Simulation summary

| compound | space group | method | result |
|---|---|---|---|
| LaBa₂SbO₆ | Fm3̄m | r²SCAN | ⟨V_Bader⟩(Ba) 24.4 Å^3; ⟨V_Bader⟩(La) 17.1 Å^3; ⟨V_Bader⟩(Sb) 8.8 Å^3; ⟨V_Bader⟩(O) 14.7 Å^3 |
| In₄Pd₃RhBa₂ | P4̄m2 | r²SCAN | ⟨V_Bader⟩(Ba) 26.6 Å^3; ⟨V_Bader⟩(Rh) 24.1 Å^3; ⟨V_Bader⟩(Pd) 25.4 Å^3; ⟨V_Bader⟩(In) 22.6 Å^3 |
| MgCaSe₂ | Cmcm | r2SCAN+rVV10 | ⟨V_Bader⟩(Ca) 13.4 Å^3; ⟨V_Bader⟩(Mg) 6.8 Å^3; ⟨V_Bader⟩(Se) 40.2 Å^3 |
| ZnPt₂TiLa | I4̄m2 | r²SCAN | ⟨V_Bader⟩(La) 21.0 Å^3; ⟨V_Bader⟩(Ti) 11.1 Å^3; ⟨V_Bader⟩(Pt) 26.1 Å^3; ⟨V_Bader⟩(Zn) 14.7 Å^3 |
| 2H-tantalum(IV) sulfide | - | r2SCAN+rVV10 | ⟨V_Bader⟩(Ta) 12.6 Å^3; ⟨V_Bader⟩(S) 22.9 Å^3 |
| Sc₂BiTl₃S₆ | C2/m | r²SCAN | ⟨V_Bader⟩(Tl) 28.9 Å^3; ⟨V_Bader⟩(Bi) 21.4 Å^3; ⟨V_Bader⟩(Sc) 10.4 Å^3; ⟨V_Bader⟩(S) 27.8 Å^3 |
| Al₅CoTa | P4/mmm | r²SCAN | ⟨V_Bader⟩(Ta) 22.0 Å^3; ⟨V_Bader⟩(Co) 28.5 Å^3; ⟨V_Bader⟩(Al) 11.1 Å^3 |
| FeZnMg₁₄O₁₆ | P4/mmm | r2SCAN+U | ⟨V_Bader⟩(Mg) 4.5 Å^3; ⟨V_Bader⟩(Zn) 8.5 Å^3; ⟨V_Bader⟩(Fe) 9.0 Å^3; ⟨V_Bader⟩(O) 13.8 Å^3 |